Calculated properties

DFT-HSE06 predicts that HfVO4 (space group P4/mmm) has a largest spin moment on one atom of 1.074 μB.
PBE+U gives zircon gadolinium vanadate a largest spin moment on one atom of 6.840 μB.
DFT-PBE predicts that MgCuZn$_4$O$_6$ (space group P3m1) ((0001)-plane biaxial strain: +1.5%) has a largest spin moment on one atom of 0.313 μB, an energy relative to the unstrained cell of 3.461 meV/atom and a mean in-plane stress, positive in tension of 2.861 GPa.
PBE+U gives EuBe$_2$Si$_2$O$_7$ (space group Pmn2$_1$) a largest spin moment on one atom of 6.740 μB.
rVV10 gives vanadium(III) chloride (space group R$\bar{3}$) ((0001)-plane biaxial strain: +1.5%) (remark: not the ground state) a largest spin moment on one atom of 1.667 μB, an energy relative to the unstrained cell of 1.955 meV/atom and a mean in-plane stress, positive in tension of 0.894 GPa.
DFT-HSE06 predicts that a two-dimensional structure of vanadium(III) oxybromide (at the lattice parameters of TiOBr) has a largest spin moment on one atom of 1.881 μB.
PBE+U gives NaMnAsO4 (space group Pnma) a largest spin moment on one atom of 4.640 μB.
PBE+U predicts that Cs$_3$VGe$_2$O$_7$ (space group C2/c) has a largest spin moment on one atom of 1.870 μB.
DFT-r2SCAN gives CuCr$_2$O$_3$ (space group C2/m) a largest spin moment on one atom of 3.531 μB.
In experiments on unstrained MnCO3 (calcite, R-3c), the ordered moment is 5 μB (for Mn). DFT-r2SCAN predicts that rhodochrosite (manganese(II) carbonate) (+1% strain applied along the [11$\bar{2}$0] axis) has a largest spin moment on one atom of 4.553 μB.
DFT-r2SCAN predicts that AgCr$_{11}$O$_{17}$ (space group R3m) has a largest spin moment on one atom of 3.390 μB.
DFT-PBE predicts that EuGa2S2Se2 (space group Pm) has a largest spin moment on one atom of 6.638 μB.